Calculated properties

| Formula | Space group | Case | Theory | Remark | Result |
|---|---|---|---|---|---|
| orthorhombic ordered Mg0.25Zn0.75O | Pmn2_1 | missing Zn atom, 2a (0, 0.83, 0.5) | r2SCAN with HSE06 band edges | - | (-/2-) level relative to the valence band maximum 1.90 eV; (-/2-) level's depth below the conduction band minimum 1.31 eV |
| half-Heusler SnAuSc | F-43m | B dopant on a Sn site | HSE06 hybrid DFT | - | acceptor ionization energy (0/-) 0.03 eV; (0/-) level's depth below the conduction band minimum 0.28 eV |
| α-quartz SiO2 | P3221 | Zr on Si's site next to interstitial K | r2SCAN meta-GGA | the host may rearrange around Zr_Si–K_i(-1); Zr_Si–K_i(-1) may not be converged | (+/-) level relative to the valence band maximum 5.60 eV |
| γ-germanium(IV) nitride | - | missing N atom | r2SCAN with HSE06 band edges | - | (3+/2+) level relative to the valence band maximum 0.74 eV; (3+/2+) level's depth below the conduction band minimum 2.70 eV; (2+/+) level relative to the valence band maximum 0.92 eV; (2+/+) level's depth below the conduction band minimum 2.52 eV; (+/0) level relative to the valence band maximum 2.76 eV; donor ionization energy (+/0) 0.68 eV |
| rhombohedral CdMgTeSe | R3m | missing Cd atom | r2SCAN+rVV10 with HSE06 band edges | further charges may be stable | (-/2-) level relative to the valence band maximum 1.07 eV; (-/2-) level's depth below the conduction band minimum 0.76 eV |
| orthorhombic Mo2O11P2 | Pnma | Cl dopant on an O site, direct coordinates 0.05 0.25 0.08, Wyckoff symbol 4c | r2SCAN with HSE06 band edges | - | (+/0) level relative to the valence band maximum 2.69 eV; donor ionization energy (+/0) 1.53 eV |
| monoclinic ordered Ge0.4375Si0.5625 | Pm | P dopant on a Ge site, Wyckoff site 1b, x = 0.38, y = 0.5, z = 1.0 | HSE06 hybrid DFT | further charges may be stable | (+/0) level relative to the valence band maximum 0.96 eV; donor ionization energy (+/0) 0.03 eV |
| Y2Hf2O5Se2 | I4/mmm | interstitial H | HSE06 hybrid DFT | - | (+/-) level relative to the valence band maximum 1.29 eV; (+/-) level's depth below the conduction band minimum 1.81 eV |
| monoclinic InLi4AsO6 | C2 | In antisite on the As site | HSE06 hybrid DFT | - | (2+/+) level relative to the valence band maximum 0.95 eV; (2+/+) level's depth below the conduction band minimum 3.95 eV; (+/2-) level relative to the valence band maximum 1.03 eV; (+/2-) level's depth below the conduction band minimum 3.86 eV |
| tetragonal Ca4GeP4 | P4_2/nmc | Ca antisite on the Ge site | DD-RSH-CAM | - | (2+/0) level relative to the valence band maximum 0.45 eV; (2+/0) level's depth below the conduction band minimum 0.51 eV; (0/2-) level relative to the valence band maximum 0.64 eV; (0/2-) level's depth below the conduction band minimum 0.32 eV |
| monoclinic ordered Hf0.5Zr0.5O2 | Pc | Ta dopant on a Hf site, chemically ordered alloy | PBE0 | some electrons of Ta_Hf(-3) may be the host's own | (-/3-) level relative to the valence band maximum 5.54 eV |
| orthorhombic CaGaO4B | Ccc2 | Ga antisite on the Ca site | DD-RSH-CAM | - | (+/-) level relative to the valence band maximum 5.86 eV; (+/-) level's depth below the conduction band minimum 2.48 eV |
| wurtzite GaN | P63mc | Sc on Ga's site next to interstitial Ga | r2SCAN meta-GGA | Sc_Ga–Ga_i(+1) has rearranged away from the named sites; the host may rearrange around Sc_Ga–Ga_i(-1) | (+/-) level relative to the valence band maximum 2.38 eV |
| orthorhombic MgBa2As2 | Cmc2_1 | Al dopant on a Mg site | HSE06 hybrid DFT | - | (+/0) level relative to the valence band maximum 1.44 eV; donor ionization energy (+/0) 0.02 eV |
| β-trisilicon tetranitride | - | Ge–C defect pair (Ge(Si)–C(N)) | PBE0 | - | (+/0) level relative to the valence band maximum 1.58 eV; acceptor ionization energy (0/-) 2.44 eV |
| AuAsOS | P21 | N on O's site, site 2a at 0.3 0.63 0.62 | HSE06 hybrid DFT | - | acceptor ionization energy (0/-) 0.91 eV; (0/-) level's depth below the conduction band minimum 1.95 eV |